First-principles data

InGaAsSb (P-4m2), neutral Cu interstitial, 32-atom cell by r2SCAN → greatest distance moved by any host atom 0.174 Å
Ga₂Ni₂Ba (I4/mmm, #139), neutral boron at an interstitial site, 25-atom cell by r2SCAN → greatest distance moved by any host atom 0.285 Å
AgSb₃ (R3̄m, #166), neutral nitrogen at an interstitial site, 52-atom cell by r2SCAN → greatest distance moved by any host atom 1.270 Å
Sc5Ge3 (Fmmm), neutral H interstitial, 32-atom cell by r2SCAN → greatest distance moved by any host atom 0.020 Å
Ag₅La (F4̄3m, #216), neutral boron at an interstitial site, 24-atom cell by r2SCAN → greatest distance moved by any host atom 0.489 Å
Ga₄Zn₃AuY₂ (P4̄m2, #115), neutral carbon at an interstitial site, 30-atom cell by r2SCAN → greatest distance moved by any host atom 0.250 Å
WYO₄ (Cmmm, #65), neutral oxygen vacancy (3-fold site), 24-atom cell by r2SCAN → greatest distance moved by any host atom 0.375 Å
AuZrGe₂ (C2/m, #12), neutral gold interstitial, 32-atom cell by r2SCAN → greatest distance moved by any host atom 0.412 Å
post-perovskite NaZnF3 (Cmcm), neutral F vacancy (site 2 of 2), 30-atom cell by r2SCAN → greatest distance moved by any host atom 0.154 Å
Cd4FeOSe4 (I-4), neutral H interstitial, 30-atom cell by r2SCAN → greatest distance moved by any host atom 1.033 Å
Ca4Cu (Pm-3m), neutral O interstitial, 40-atom cell by r2SCAN → greatest distance moved by any host atom 0.466 Å
CoOsBaO₆ (P312, #149), neutral barium interstitial, 27-atom cell by r2SCAN → greatest distance moved by any host atom 0.567 Å
GaIn₅P₃As₃ (Pmm2, #25), neutral gallium interstitial, 24-atom cell by r2SCAN → greatest distance moved by any host atom 0.198 Å
Al₅NP₄ (I4̄, #82), neutral aluminum vacancy (next to 1 N), 30-atom cell by HSE06 → greatest distance moved by any host atom 1.050 Å
Zr4GaSnN2 (P-6m2), neutral Zr interstitial, 32-atom cell by r2SCAN → greatest distance moved by any host atom 1.871 Å
GaInBP₃ (Cm, #8), neutral hydrogen at an interstitial site, 36-atom cell by r2SCAN → greatest distance moved by any host atom 0.607 Å